{"formula": "Al-site Co at the commensurate NiAl(110)/3C-SiC(111) heterointerface, Si-terminated on the SiC side", "case": "most compressed Al site substituted (one solute per 1.16 nm²), 10:14 commensurate cells, misorientation 10.9°, SiC strains 1.4% and -0.6%", "xc": "r2SCAN", "remark": "not checked against measurements; an idealized interface, with no sites tried inside the SiC", "segregation energy relative to a substitutional site in bulk NiAl (negative = favorable segregation) [eV]": -0.04}
{"formula": "substitutional W on the Ni sublattice at the NiAl(110)/N-terminated wurtzite AlN(000-1) coincidence interface", "case": "solute on an Ni site, 2.9 Å from the interface, 0.93 nm²/solute, 8:11 matched surface cells, rotated 12.4°, AlN strained by 3.7%/-2.7%", "xc": "r2SCAN", "remark": "not checked against measurements; an idealized interface, with no sites tried inside the AlN", "segregation energy relative to a substitutional site in bulk NiAl (negative = favorable segregation) [eV]": -0.23}
{"formula": "Ta at a Ni site of the [1-10] Σ9 (221) symmetric tilt grain boundary in NiAl with the CsCl structure", "case": "one solute per 0.74 nm² of boundary area", "xc": "RPBE", "remark": "not checked against measurements", "E_seg at the most stable segregation site, relative to a substitutional site in bulk NiAl (negative if bound) [eV]": -1.20}
{"formula": "W in place of Ni at the NiAl(110)/2L graphene coincidence interface", "case": "most open Ni site, substitutional, solute density 1 per 1.04 nm², matching ratio 9:20 surface cells, θ = 30°, graphene strain of 0.8% and -1.2%", "xc": "r2SCAN+rVV10", "remark": "not checked against measurements; an idealized interface, with no sites tried inside the graphene", "segregation energy relative to a substitutional site in bulk NiAl (negative = favorable segregation) [eV]": -0.14}